First-principles data

| Formula | Symmetry | System | Theory | Remark | Conduction-band effective mass [m₀] |
|---|---|---|---|---|---|
| BaSrMg2O8 | C2 | 1 + 1 superlattice | TASK | - | 1.47 |
| Mg2PN3 | Cmc21 | - | PBEsol | - | 0.39 |
| Pd2Lu2Li2SiGe | P3m1, #156 | (3,3) superlattice | PBEsol | - | 0.36 |
| Bi2TaNbO8 (bismuth tantalum niobium oxide) | P2, #3 | (1,1) superlattice | r²SCAN | - | 1.52 |
| Sr2Sb2O4BrCl | Pm, #6 | (1,1) superlattice | HSE06 | - | 0.95 |
| Al2Ga2PAs3 | Pmm2, #25 | - | r²SCAN | doubtful | 0.18 |
| CsSbS2 | R3m | - | r²SCAN | - | 0.25 |
| K6OSeS | P3m1, #156 | (1,1) superlattice | HSE06 | - | 0.34 |
| Pb2H2O2ClBr | P3m1, #156 | - | r²SCAN | - | 0.55 |
| La4Se3S3 | Pm, #6 | (1,1) superlattice | r²SCAN | - | 0.55 |
| SrAsH | R3m, #160 | - | GLLB-SC | - | 0.41 |
| Cs2AuCuTe2 (cesium gold copper telluride) | C2/m, #12 | - | HSE06 | - | 0.37 |